Calculated properties

Task: estimate the r2SCAN+rVV10 result for the (010) surface of Sn2SiS4 in P21/c (ending in S over S and S).
Answer: theoretical surface band gap 2.17 eV

Q: What does r2SCAN give for the (101̄) LuTa₃O₉ surface in P2₁/m, monoclinic (terminated by Lu over 2 O)?
A: The theoretical surface band gap is 3.45 eV.

Task: estimate the r2SCAN result for the (110) surface of AgSnF5 in C2/c (ending in Ag over F).
Answer: theoretical surface band gap 1.84 eV

Task: estimate the r2SCAN+rVV10 result for the (101) Cs₂MgCl₄ surface in Pnma, orthorhombic (terminated by 2 Cl over Cs and Cl).
Answer: theoretical surface band gap 4.88 eV

Q: What does r2SCAN give for the (112̄3) Sr₂Zr₇O₁₆ surface in R3̄, rhombohedral (terminated by 2 O over 3 O)?
A: The theoretical surface band gap is 4.58 eV.

Task: estimate the r2SCAN result for the (100) surface of BaCaV2O7 in Pnma (ending in O over Ba).
Answer: theoretical surface band gap 2.98 eV

Task: estimate the r2SCAN+rVV10 result for the (001) surface of KSn2Br5 in I4/mcm (ending in half a plane of K over 2 Br).
Answer: theoretical surface band gap 2.50 eV

Q: What does r2SCAN+rVV10 give for the (001) AgHg₂InS₄ surface in I4̄2m, tetragonal (terminated by a half-occupied layer of Hg over 2 S)?
A: The theoretical surface band gap is 0.22 eV.

Task: estimate the r2SCAN result for the (101̄2) BiTiTaO₆ surface in P3̄1c, trigonal (terminated by 2 O over 2 O and TiTa).
Answer: theoretical surface band gap 2.12 eV

Task: estimate the r2SCAN result for a (310) slab of usovite (Ba₂CaMgAl₂F₁₄) (terminated by 3 F over 2 F).
Answer: theoretical surface band gap 6.86 eV

Q: What does r2SCAN+rVV10 give for the (101̄4) TlTmTe₂ surface in R3̄m, rhombohedral (terminated by Te over TlTm) (remark: 4f levels left out)?
A: The theoretical surface band gap is 0.76 eV.

Q: What does r2SCAN give for the (010) Mg₃Nb₂O₈ surface in Cmce, orthorhombic (terminated by a half-occupied layer of MgO₂ over 2 O)?
A: The theoretical surface band gap is 4.25 eV.

Task: estimate the r2SCAN+rVV10 result for the (011) surface of Sb2F7 in P21/m (ending in 2 F over F).
Answer: theoretical surface band gap 3.97 eV

Task: estimate the r2SCAN+rVV10 result for the (010) Cs₂Au₂SnS₄ surface in Fddd, orthorhombic (terminated by 2 S over Cs₂Au₂Sn).
Answer: theoretical surface band gap 1.98 eV

Q: What does r2SCAN give for the (0001) surface of MgHfO3 in R-3 (ending in Mg over 3 O)?
A: The theoretical surface band gap is 5.24 eV.

Q: What does r2SCAN give for the (110) indium vanadate surface in Cmcm, orthorhombic (terminated by O over V and 2 O)?
A: The theoretical surface band gap is 2.06 eV.

Q: What does r2SCAN give for the (110) Ruddlesden-Popper barium orthostannate surface in I4/mmm, tetragonal (terminated by a half-occupied layer of O over Ba₂SnO₂)?
A: The theoretical surface band gap is 2.71 eV.

Q: What does r2SCAN give for a (112̄0) slab of Bi₃(TeO₆)(BO₃) in P6₃, hexagonal (terminated by Bi over Bi and 2 O)?
A: The theoretical surface band gap is 3.33 eV.

Q: What does r2SCAN give for the (010) distrontium cerate surface in Pbam, orthorhombic (terminated by O over Sr)?
A: The theoretical surface band gap is 2.54 eV.

Q: What does r2SCAN give for the (112̄0) CdAl₄As₄S surface in R3m, rhombohedral (terminated by CdAl₄As₄S over CdAl₄As₄S)?
A: The theoretical surface band gap is 1.50 eV.

Q: What does r2SCAN give for the (111) Cu₂Ti₃O₈ surface in C2/m, monoclinic (terminated by O over CuTiO₂)?
A: The theoretical surface band gap is 1.16 eV.

Q: What does r2SCAN+U give for the (100) surface of AlVO3 in P-1 (ending in O over O and AlV)?
A: The theoretical surface band gap is 1.38 eV.

Q: What does r2SCAN give for the (110) zinc silicate phase II surface (terminated by O over O and Zn)?
A: The theoretical surface band gap is 2.62 eV.

Q: What does r2SCAN give for the (10-1) surface of Ca3WO6 in P21/c (ending in O over O, O and Ca)?
A: The theoretical surface band gap is 2.60 eV.